Calculations on the Pb_In defect (site 2 of 6) in trigonal In6Te3Se2S (P3m1) (1 in every 24 substituted) with PBE+D3(BJ) yield a cell length a of 4.185 Å, a cell length c of 25.26 Å, a mean distance between the dopant and its 4 nearest neighbours of 2.889 Å and a relative change in volume per atom of 0.877 %.